Calculated properties

L12 NbZn3 | LAK (remark: not checked against measurements) | Fermi surface area summed over both spins: 20.2 Å⁻² | mean Fermi velocity: 6.56 ×10⁵ m/s | density of states at the Fermi level: 0.316 states/(eV atom)
the gas-phase dissociative electron attachment e⁻ + GaF(OH)2 → GaF(OH)⁻ + OH | ωB97M-V//ωB97X-D3(BJ) (remark: not checked against measurements) | thermochemical threshold energy at 0 K: 1.71 eV
amorphous SiO2 with 4.1 OH per nm², tetraisopropoxohafnium adsorbed on a full inhibitor layer of acetic acid (bound by AcOH + OH* → C2H3O2* + H2O; 3.4 per nm²), 1.45 nm² cell, gas at 10 Pa | transition-state theory on HSE06-D3(BJ)//r²SCAN+rVV10 (remark: not checked against measurements; one patch of a glass that a learned potential made; the slab has a lower form; with estimated vibrations) | log10 of the equilibrium fractional coverage by the intact molecule, ignoring reactions (250 °C): -5.9
4H-SiC, O-for-C substitution, 4H polytype, hexagonal (h) C site, neutral, O relaxed off the site, 1e20 defects/cm³ | r²SCAN + T-matrix and Boltzmann transport (remark: this method missed its lab check; rough, as a distortion around the defect is nearly unstable) | lattice thermal conductivity at 300 K (perpendicular to c): 116 W/(m K) | lattice thermal conductivity at 300 K (along c): 115 W/(m K)
initial complex formed between RhCl(CO)2 and NH3 in the gas phase before the oxidative-addition step that yields RhH(NH2)Cl(CO)2, singlet | ωB97X-D3(BJ) | N-H distance (bond that the reaction breaks): 1.02 Å | N-H Mayer bond order (bond that the reaction breaks): 0.95 | Rh-N distance (bond that the reaction forms): 2.13 Å | Rh-N Mayer bond order (bond that the reaction forms): 0.43 | Rh-H distance (bond that the reaction forms): 2.54 Å | Rh-H Mayer bond order (bond that the reaction forms): 0.00
low-density a-InGaZnO4 (ρ = 5.24 g/cm³), Zn atom (bonded to 4 O; 3.10 Å from the defect) at interstitial H (charge +1; as a hydroxyl; nearest metals Ga at 2.5 Å, Zn at 2.7 Å, In at 2.9 Å, Ga at 3.0 Å and In at 3.0 Å) | r²SCAN (remark: such values missed their lab check; a learned potential made the glass) | quadrupole coupling C_Q of ⁶⁷Zn: 26.3 MHz | field-gradient asymmetry η: 0.08
gaseous Ru(dmae)⁻, quintet, anion of: (2-dimethylaminoethoxo)ruthenium | ωB97X-D3(BJ) | Hirshfeld charge on the Ru atom: -0.42 e | Hirshfeld charge on the 2-dimethylaminoethoxo ligand: -0.58 e | Hirshfeld spin population on the Ru atom: 3.72 | Hirshfeld spin population on the 2-dimethylaminoethoxo ligand: 0.28
surface reaction CCCCHO_ads → CCCCO_ads + H_ads on single-crystal Mo(110) | RPBE//rev-vdW-DF2 (remark: not checked against measurements) | reaction energy (each species adsorbed separately): 0.28 eV
gaseous GaMe(NH3), name: ammine(methyl)gallium | ωB97M-V//ωB97X-D3(BJ) | Ga 4s share of the orbital emptied by vertical ionization: 32 % | C 2p share of the orbital emptied by vertical ionization: 28 % | Ga 4p share of the orbital emptied by vertical ionization: 26 % | share of the orbital emptied by vertical ionization that lies outside the free atoms' occupied shells: 5 % | root-mean-square radius of the orbital emptied by vertical ionization: 1.9 Å
reaction C2F5(g) + e⁻ → CF3CF⁻(g) + F(g), parent molecule: pentafluoroethyl radical | ωB97M-V//ωB97X-D3(BJ) (remark: not checked against measurements) | thermochemical threshold energy at 0 K: 2.92 eV
gaseous InCl(NMe3), name: chloro(trimethylamine)indium | ωB97M-V without VV10//ωB97X-D3(BJ) (remark: not checked against measurements) | mean static electronic polarizability: 16.4 Å³
one K atom on free-standing monolayer 1T-SnS2 with two S vacancies, one in each face and as close as they can be | HSE06+rVV10 on r²SCAN+rVV10 geometries (remark: the same calculation in r2SCAN+rVV10 missed its lab check) | binding energy (at its deepest site, against the free atom, positive if bound): 2.68 eV | energy relative to an adatom on the pristine sheet (at its deepest site): -0.11 eV
reaction ScF2(g) + e⁻ → ScF⁻(g) + F(g) | B2GP-PLYP-D3(BJ)//ωB97X-D3(BJ) (remark: not checked against measurements) | thermochemical threshold energy at 0 K: 5.73 eV
β-Si3N4(0001) with 6.0 NH2/nm² and 6.0 NH/nm², band of the antisymmetric Si-N stretch of N bonded to Hf and two Si (one mode per cell) at the reacting site after the step N-H* + Hf(OMe)4 → N-Hf(OMe)3* + MeOH, 1.5 nm² cell | rev-vdW-DF2 (remark: not checked against measurements; the product may have lower forms) | infrared intensity (per cell, field normal to the surface): 46 km/mol
bare (001) surface of C54-TiSi2, S atom (bonded to H and C, and to Ti of the surface) of intact adsorbed BuSH, coverage 0.64 per nm² | r²SCAN ΔSCF on r²SCAN+rVV10 geometries (remark: not checked against measurements; the thin slab distorts; the surface is metastable, as it has a lower form) | core-level S 2p3/2 binding-energy shift (relative to S bonded to H and C in gaseous BuSH, after adding the adsorbate-free surface's work function): -1.31 eV | initial-state part of the S 2p3/2 shift (relative to S bonded to H and C in gaseous BuSH, after adding the adsorbate-free surface's work function): 1.46 eV | final-state (screening) part of the S 2p3/2 shift (relative to S bonded to H and C in gaseous BuSH, after adding the adsorbate-free surface's work function): -2.77 eV
reaction Ni(acac)2* → Ni(acac)* + acac* on Ni/Si-terminated NiSi(111) precovered with 1.3 acac per nm², 1.54 nm² cell, acac: acetylacetonate | harmonic transition-state theory on optB88-vdW//rev-vdW-DF2 (remark: the same calculation in rev-vdW-DF2 missed its lab check on clean surfaces' barriers; the saddle has no imaginary mode on a rigid slab; may be too fast, as any rise to the separated fragments isn't counted; DFT didn't follow the whole path) | log10 of the forward rate constant in s⁻¹ (200 °C): 10.2 | log10 of the forward rate constant in s⁻¹ (300 °C): 10.5 | log10 of the forward rate constant in s⁻¹ (400 °C): 10.8 | log10 of the reaction probability per collision from the gas (300 °C, if the layer doesn't block it): 0.0